When Zr3AlN in Cmcm is calculated with r2SCAN+D3(BJ)-ATM, the electronic density of states near the Fermi level (within about 0.4 eV) is 0.550 states/eV per atom.

When Zr2TiSnTe8 in P2/m is calculated with HSE12s, the electronic density of states near the Fermi level (within about 0.4 eV) is 0.314 states/eV per atom.

When Ru3Pt4NiAl4 in Cm, No. 8 is calculated with DFT-r2SCAN, the electronic density of states near the Fermi level (within about 0.4 eV) is 0.685 states/eV per atom.

When a neutral interstitial H atom (H(i)) in YPd7Si2 in I4/mmm, No. 139 (30 atoms/cell) is calculated with SCAN+rVV10, the electronic density of states near the Fermi level (within about 0.4 eV) is 0.263 states/eV per atom.

When Ge3Sb2SeTe5 in P1, No. 1 is calculated with BEEF-vdW (remark: doubtful), the electronic density of states near the Fermi level (within about 0.4 eV) is 0.276 states/eV per atom.

We ran DFT-r2SCAN on Ag2In3Bi in Fmm2, No. 42 and found that its electronic density of states near the Fermi level (within about 0.4 eV) is 0.399 states/eV per atom.

We ran DFT-r2SCAN on a Pt atom occupying a Ni lattice site (PtNi) in Ni3In in P6_3/mmc, No. 194 (on 1 of 18 sublattice sites) and found that its electronic density of states near the Fermi level (within about 0.4 eV) is 0.820 states/eV per atom, its electron spin polarization in an energy window around E_F is -42.95 % and its maximum site-projected spin moment is 0.378 μ_B.

We ran vdW-DF-cx on Ge substituting for Al (site 2 of 3) in Ru7CuAl6 in P4/mmm (16.7% Ge) and found that its electronic density of states near the Fermi level (within about 0.4 eV) is 0.833 states/eV per atom.

We ran DFT-PBEsol on a Hf atom occupying an Y lattice site (HfY) in YCu2Al3 in P6/mmm, No. 191 (on 1 of 6 sublattice sites) and found that its electronic density of states near the Fermi level (within about 0.4 eV) is 0.294 states/eV per atom.

We ran DFT-PBEsol on In substituting for W in D019 WCo3 in P63/mmc (1 in 6) and found that its electronic density of states near the Fermi level (within about 0.4 eV) is 1.031 states/eV per atom, its total magnetic moment per cell is 0.001 μ_B and its maximum site-projected spin moment is 0.000 μ_B.

We ran DFT-HSE06 on a neutral Rh-on-Si antisite (RhSi) in CaRhNiSi2 in I-4m2, No. 119 (25 atoms/cell) and found that its electronic density of states near the Fermi level (within about 0.4 eV) is 0.382 states/eV per atom.

When Pt7Cu4 in P-1, No. 2 is calculated with DFT-r2SCAN, the electronic density of states near the Fermi level (within about 0.4 eV) is 0.851 states/eV per atom.

When V4Cr3Mo2 in Cm, No. 8 is calculated with DFT-r2SCAN, the electronic density of states near the Fermi level (within about 0.4 eV) is 0.740 states/eV per atom and the energy of mixing ΔE_mix (reference states: V4Mo5 and V4Cr5, both in space group C2/m) is 30.09 meV atom⁻¹.

When Zr6Ti12O in R-3m is calculated with r2SCAN+SOC, the electronic density of states near the Fermi level (within about 0.4 eV) is 1.068 states/eV per atom.

When MgLa2Cu4Si3 in C222 is calculated with r2SCAN+SOC, the electronic density of states near the Fermi level (within about 0.4 eV) is 0.432 states/eV per atom.

We ran DFT-PBEsol on La2FeMoCu2Al10 in C2, No. 5 and found that its electronic density of states near the Fermi level (within about 0.4 eV) is 0.548 states/eV per atom, its electron spin polarization in an energy window around E_F is -6.40 % and its energy of mixing ΔE_mix (reference states: LaFeCuAl5 and LaMoCuAl5, both in space group Imm2) is 13.90 meV atom⁻¹.

We ran DFT (LDA) on a Ru atom occupying a Co lattice site (RuCo) in Ti3Co3Ge2Si in P-62m, No. 189 (dopant: Ru, 16.7%) and found that its electronic density of states near the Fermi level (within about 0.4 eV) is 0.772 states/eV per atom, its total magnetic moment per cell is 0.013 μ_B, its maximum site-projected spin moment is 0.005 μ_B and its electron spin polarization in an energy window around E_F is 0.27 %.

We ran DFT-r2SCAN on a neutral Te-on-Y antisite (TeY) (site 2 of 2) in Y6ZnTe3S2 in C2/m, No. 12 (36 atoms/cell) and found that its electronic density of states near the Fermi level (within about 0.4 eV) is 0.367 states/eV per atom.

When Cr substituting for V in Nb2V2C3 in C2/m (25% Cr) is calculated with DFT-PBEsol, the electronic density of states near the Fermi level (within about 0.4 eV) is 0.487 states/eV per atom.

When a neutral Sc vacancy in Sc4Os7Ge6 in Im-3m (34-atom cell) is calculated with BEEF-vdW, the electronic density of states near the Fermi level (within about 0.4 eV) is 0.758 states/eV per atom.

When Y4CuIn in P2_1/m, No. 11 is calculated with DFT (LDA), the electronic density of states near the Fermi level (within about 0.4 eV) is 1.072 states/eV per atom.

When PdIn in Pm-3m, No. 221 is calculated with rev-vdW-DF2, the electronic density of states near the Fermi level (within about 0.4 eV) is 0.372 states/eV per atom.

We ran DFT-HSE06 on a neutral Ag-on-In antisite (AgIn) in Ag6InSb in Pmm2, No. 25 (32 atoms/cell) and found that its electronic density of states near the Fermi level (within about 0.4 eV) is 0.227 states/eV per atom.

When Fe2CoPtB2 in Fmm2 is calculated with DFT-HSE06, the electronic density of states near the Fermi level (within about 0.4 eV) is 0.294 states/eV per atom, the electron spin polarization in an energy window around E_F is -38.70 % and the maximum site-projected spin moment is 2.849 μ_B.

We ran MS-PBEl on an Au atom occupying a Zn lattice site (AuZn) (site 2 of 3) in BaZn5 in Cmcm, No. 63 (on 1 of 20 sublattice sites) and found that its electronic density of states near the Fermi level (within about 0.4 eV) is 0.404 states/eV per atom.

We ran DFT-PBEsol on Ti5TaCo6 in Cmmm and found that its electronic density of states near the Fermi level (within about 0.4 eV) is 1.189 states/eV per atom, its electron spin polarization in an energy window around E_F is 9.25 %, its Voigt–Reuss–Hill shear modulus is 49.06 GPa, its VRH-averaged elastic modulus E is 135.2 GPa, its maximum site-projected spin moment is 0.834 μ_B and its ν_VRH is 0.378.

We ran DFT-r2SCAN on an Y atom occupying a La lattice site (YLa) (12-fold site) in La5Ag2Sn in I4/mcm, No. 140 (on 1 of 20 sublattice sites) and found that its electronic density of states near the Fermi level (within about 0.4 eV) is 1.143 states/eV per atom.

When Bi substituting for Nb in A15 Nb3Al in Pm-3n (1 in 24) is calculated with DFT-HSE06, the electronic density of states near the Fermi level (within about 0.4 eV) is 0.732 states/eV per atom.

We ran WC on Ag4AuSn in C2/m, No. 12 and found that its electronic density of states near the Fermi level (within about 0.4 eV) is 0.288 states/eV per atom.

When Sc substituting for Zr in Zr2Pd9Al in P4/mmm (1 in 4) is calculated with DFT-PBEsol, the electronic density of states near the Fermi level (within about 0.4 eV) is 0.477 states/eV per atom.

We ran DFT-PBEsol on NbCo2Sn in Pmma and found that its electronic density of states near the Fermi level (within about 0.4 eV) is 0.792 states/eV per atom, its electron spin polarization in an energy window around E_F is -9.89 % and its maximum site-projected spin moment is 0.622 μ_B.

We ran DFT-HSE06 on a neutral Al-on-Sr antisite (AlSr) in Sr2Pt3NiAl4 in P-4m2, No. 115 (30 atoms/cell) and found that its electronic density of states near the Fermi level (within about 0.4 eV) is 0.422 states/eV per atom.